When orthorhombic Sc₃Ti₃Rh₄In₆ (space group Amm2) is calculated with r²SCAN, the volume is 18.7 Å³ per atom.

When rhombohedral Ru₄GaGe₃ (space group R3) is calculated with SevenNet-l3i5 (machine-learned potential), the bulk modulus is 151 GPa.

We ran r²SCAN on tetragonal Rb₄NaInLi₂Te₄ (space group I4̄2m) and found that its elastic constant C11 is 30.10 GPa, its elastic constant C12 is 9.30 GPa, its elastic constant C13 is 13.91 GPa, its elastic constant C33 is 25.40 GPa and its elastic constant C44 is -2.16 GPa.

We ran MACE-MPA-0 (machine-learned potential) on tetragonal Hf₂MoCo₆Al₃ (space group P4/mmm) (+1.2% biaxial strain in the (001) plane) (remark: doubtful: it relaxed to a cell whose proportions differ from the given one's by over 8%) and found that its energy relative to the unstrained cell is 1.794 meV/atom and its mean in-plane stress, positive in tension is 1.646 GPa.

When tetragonal CaWS₄ (space group I4₁/a) is calculated with mBJ, the mean electron mass is 1.08 electron masses.

When orthorhombic Na₂CuSbS₄ (space group Amm2) (-1.5% biaxial strain in the (001) plane) is calculated with MACE-MPA-0 (machine-learned potential) (remark: doubtful: it relaxed to a cell whose proportions differ from the given one's by over 8%), the energy relative to the unstrained cell is 0.782 meV/atom and the mean in-plane stress, positive in tension is -0.352 GPa.

When trigonal RaMnSeO₆ (space group P312) (at 6 GPa) is calculated with HSE, the calculated band gap is 3.37 eV.

When cubic LaSi₃ (space group Pm3̄m) is calculated with r²SCAN, the density of states within about 0.4 eV of the Fermi level is 0.497 states/eV per atom, the shear modulus (Hill average) is 49.43 GPa, the Young's modulus (Hill average) is 121.7 GPa, the elastic constant C11 is 133.0 GPa, the elastic constant C12 is 45.78 GPa and the elastic constant C13 is 48.50 GPa.

When CuSnSb (space group I4mm) is calculated with HSE06+D3(BJ), the density of states within about 0.2 eV of the Fermi level is 0.337 states/eV per atom and the mean Fermi velocity is 10.18 10⁵ m/s.

When tetragonal AuCu₃ (space group I4/mmm) (+4.5% uniaxial strain along [001]) is calculated with PET-OMat-S (machine-learned potential), the energy relative to the unstrained cell is 6.086 meV/atom and the uniaxial stress, positive in tension is 3.502 GPa.

When Au2Zn2F7 (space group C2/m) is calculated with GGA-PBEsol, the density is 5.498 g/cm³, the mean distance to the nearest neighbour is 1.970 Å, the lattice constant a is 6.263 Å, the lattice constant b is 9.218 Å, the lattice constant c is 6.881 Å and the β of the conventional cell is 90.60 °.

When orthorhombic Fe₃Pt₂PdNi₆ (space group Pmm2) (at 10 GPa) is calculated with HSE, the density of states within about 0.4 eV of the Fermi level is 0.247 states/eV per atom, the spin polarisation near the Fermi level is -21.72 % and the largest spin moment on one atom is 3.609 μB.

When triclinic Mg₂V₂O₇ (space group P1̄) (-3% biaxial strain in the (001) plane) is calculated with HSE (remark: doubtful), the hole mass (harmonic mean over directions) is 3.879 m_e.

We ran PBEsol+DMFT on cubic Pb₂FeWO₆ (space group Fm3̄m) and found that its largest lasting moment of a d shell in the paramagnet is 3.810 μB and its largest instantaneous moment of a d shell is 3.846 μB.

We ran OFR2 on tetragonal TaCu (space group P4/nmm) and found that its volume is 14.7 Å³ per atom.

When tetragonal Li₂CN₂ (space group I4/mmm) is calculated with optB88-vdW, the mean electron mass is 0.82 electron masses.